Relaxed structures from a DFT study of the reaction MoOCl3* → MoCl3* + O* on Mo(110) precovered with 10.7 NH per nm²

They can include metastable forms and reference structures, such as a clean host or a free molecule. Learned potentials proposed many of the starting structures, and made any amorphous part.

A slab (H12Mo64N12), relaxed in rev-vdW-DF2 with the first 32 atoms held:
88
Lattice="10.9074 0 0 -3.6358 10.2836 0 0 0 22.5" pbc="T T F"
Mo 0 0 6
Mo 2.727 0 6
Mo 5.454 0 6
Mo 8.181 0 6
Mo -0.909 2.571 6
Mo 1.818 2.571 6
Mo 4.545 2.571 6
Mo 7.272 2.571 6
Mo -1.818 5.142 6
Mo 0.909 5.142 6
Mo 3.636 5.142 6
Mo 6.363 5.142 6
Mo -2.727 7.713 6
Mo 0 7.713 6
Mo 2.727 7.713 6
Mo 5.454 7.713 6
Mo 0.909 1.285 8.226
Mo 3.636 1.285 8.226
Mo 6.363 1.285 8.226
Mo 9.089 1.285 8.226
Mo 0 3.856 8.226
Mo 2.727 3.856 8.226
Mo 5.454 3.856 8.226
Mo 8.181 3.856 8.226
Mo -0.909 6.427 8.226
Mo 1.818 6.427 8.226
Mo 4.545 6.427 8.226
Mo 7.272 6.427 8.226
Mo -1.818 8.998 8.226
Mo 0.909 8.998 8.226
Mo 3.636 8.998 8.226
Mo 6.363 8.998 8.226
Mo -0.839 2.574 10.442
Mo 1.896 2.583 10.434
Mo 7.344 2.57 10.443
Mo 6.394 5.12 10.409
Mo 3.657 5.154 10.447
Mo 2.668 7.723 10.429
Mo 1.857 10.274 10.442
Mo 4.552 10.271 10.448
Mo 4.626 2.584 10.453
Mo -1.811 5.131 10.452
Mo 0.926 5.154 10.476
Mo -0.047 7.707 10.498
Mo 5.396 7.703 10.468
Mo -3.62 10.243 10.5
Mo -0.865 10.243 10.491
Mo 8.133 7.707 10.56
Mo 4.42 6.362 12.549
Mo 1.311 1.309 12.642
Mo 4.077 1.272 12.663
Mo 6.772 1.303 12.678
Mo 9.46 1.343 12.671
Mo 2.839 3.752 12.717
Mo 5.523 3.826 12.705
Mo 1.806 6.287 12.663
Mo 7.135 6.378 12.702
Mo 3.222 8.916 12.72
Mo 0.114 3.776 12.763
Mo 8.265 3.854 12.769
Mo -0.974 6.314 12.77
Mo 0.454 8.868 12.805
Mo 5.947 8.989 12.758
Mo -2.281 8.912 12.97
N 2.693 0.121 13.716
N -0.039 0.161 13.749
N 1.804 10.24 13.748
N 4.509 10.278 13.759
N 1.479 2.87 13.993
N 4.183 2.895 13.976
N 6.858 2.919 13.979
N 9.614 2.906 14.02
N 0.452 5.46 13.977
N 8.434 5.49 13.999
N -0.87 7.873 14.094
N 7.106 7.872 14.064
H 2.742 0.1 14.746
H 5.462 0.007 14.778
H 8.095 0.034 14.789
H 10.817 0.162 14.778
H 1.542 2.835 15.017
H 4.223 2.845 15
H 6.858 2.905 15.006
H 9.639 2.898 15.047
H 0.509 5.427 15.002
H 8.459 5.537 15.025
H -0.807 7.718 15.109
H 7.16 7.768 15.085
